A15 Nb<sub>3</sub>Bi was studied in DFT-r2SCAN (remark: metallic, and in good metals electrons carry most of the heat), where its electronic thermal conductivity by Wiedemann Franz at 300 K (PBEsol + spin-orbit coupling) equals 8.3 W/(m K), its bulk over shear modulus equals 2.40, its longitudinal sound speed equals 4.98 km/s, its transverse sound speed equals 2.57 km/s, its mean sound speed equals 2.88 km/s, its Debye temperature equals 321 K and its minimum lattice thermal conductivity equals 0.79 W/(m K). La2AsBr2 (P-3m1, #164) was studied in r²SCAN+rVV10, where its wavelength (dip in reflectance) equals 610 nm and its reflectance (dip in reflectance) equals 13 %. Fr2SeO3 (P-3m1) was studied in r²SCAN+rVV10, where its formation energy equals -1.6 eV/atom. Within r²SCAN+rVV10, C<sub>9</sub>H<sub>5</sub>Cl<sub>2</sub>NO (P2/c) is found to have a quadrupole coupling size (N) of 4.11 MHz and a highest NQR line (N) of 3.22 MHz.